Task: estimate the r²SCAN+rVV10 result for the reaction O-[C3H9Si]* + Ta(NMe2)5 → O-Ta(NMe2)4* + [C3H9Si]NMe2 (Ta(NMe2)5 = pentakis(dimethylamido)tantalum) at a full inhibitor layer of (dimethylamino)trimethylsilane (bound by SiMe3(NMe2) + H* → SiC3H9* + C2H7N; 2.8 per nm²), less one molecule per cell, on amorphous SiO2 with 4.1 OH per nm² (1.45 nm² cell) (remark: not checked against measurements; a higher saddle may lie on the way; one patch of a glass that a learned potential made; the slab has a lower form).
Answer: transition-state energy relative to the separated reactants 2.16 eV and surface reaction barrier starting from the adsorbed state 2.86 eV